Simulation summary

Task: estimate the DFT-PBEsol result for the (100) surface of KGdPdO3 (C2/m) (12.5 Å film).
Answer: IP 3.20 eV

Task: estimate the DFT (LDA) result for the (100) facet of Cs2PbF2Cl2 (I4/mmm) (4.9 Å film).
Answer: IP 5.81 eV

Task: estimate the HISS result for neutral antisite Zn on the Br sublattice in a sheet of zinc bromide (ZnBr2) (36-atom cell) (remark: doubtful).
Answer: IP 5.79 eV

Q: What does SCAN+rVV10 give for the (110) facet of CsPSSe2 (Immm) (22.7 Å film)?
A: The IP is 5.08 eV.

Task: estimate the DFT-r2SCAN result for the (110) surface of Ba2PoMnO6 (Fm-3m) (5.8 Å film) (remark: not the ground state).
Answer: IP 4.74 eV

Task: estimate the TASK result for the (100) surface of SrAl2Te4 (P4/nbm) (12.3 Å film).
Answer: IP 5.92 eV

Task: estimate the optB88-vdW result for the (010) facet of anticotunnite Li2O (9.3 Å film).
Answer: IP 3.91 eV

Task: estimate the AM05 result for the (11-20) surface of MgZn2SSe2 (P3m1) (8.0 Å film).
Answer: IP 5.75 eV